Computed values

Pb3Zn3(TeO6)(PO4)2 (space group P321) was studied in r2SCANh (remark: without LO-TO splitting), where its highest-frequency Γ mode without LO–TO splitting equals 1083 cm-1. Within DFT (r2SCAN), Zr<sub>2</sub>MgO<sub>5</sub> (space group Cmcm, orthorhombic) (remark: without LO-TO splitting) is found to have a highest-frequency Γ mode without LO–TO splitting of 728 cm-1. Within r2SCAN+U, FeMg<sub>3</sub>Si<sub>2</sub>O<sub>8</sub> (space group Pmc2<sub>1</sub>, orthorhombic) (remark: without LO-TO splitting) is found to have a highest-frequency Γ mode without LO–TO splitting of 985 cm-1. Within r2SCAN+rVV10, GaScO<sub>3</sub> (space group Pna2<sub>1</sub>, orthorhombic) (remark: without LO-TO splitting) is found to have a highest-frequency Γ mode without LO–TO splitting of 790 cm-1. LuYO<sub>4</sub> (space group P3m1, trigonal) was studied in hybrid DFT (HSE06) (remark: without LO-TO splitting), where its highest-frequency Γ mode without LO–TO splitting equals 985 cm-1. Within r2SCANh, Ti<sub>2</sub>In<sub>2</sub>O<sub>7</sub> (space group Fd-3m, cubic) (remark: without LO-TO splitting) is found to have a highest-frequency Γ mode without LO–TO splitting of 827 cm-1. Within DFT (r2SCAN), ZrGe<sub>2</sub>O<sub>6</sub> (space group P-31m, trigonal) (remark: without LO-TO splitting) is found to have a highest-frequency Γ mode without LO–TO splitting of 765 cm-1. Within r2SCANh, Sn<sub>2</sub>Zn<sub>2</sub>AsP<sub>3</sub> (space group C2, monoclinic) (remark: without LO-TO splitting) is found to have a highest-frequency Γ mode without LO–TO splitting of 352 cm-1. Within hybrid DFT (HSE06), AgGa(SO4)2 (space group C2/m) (remark: without LO-TO splitting) is found to have a highest-frequency Γ mode without LO–TO splitting of 1302 cm-1. Ga<sub>2</sub>Si<sub>2</sub>O<sub>7</sub> (space group P2<sub>1</sub>/c, monoclinic) was studied in hybrid DFT (HSE06) (remark: without LO-TO splitting), where its highest-frequency Γ mode without LO–TO splitting equals 1198 cm-1. Dy<sub>2</sub>SrO<sub>4</sub> (space group Pnma, orthorhombic) was studied in PBE0 (remark: without LO-TO splitting), where its highest-frequency Γ mode without LO–TO splitting equals 623 cm-1. Within hybrid DFT (HSE06), magnesium chromate (MgCrO<sub>4</sub>) (space group C2/m, monoclinic) (remark: without LO-TO splitting) is found to have a highest-frequency Γ mode without LO–TO splitting of 1059 cm-1.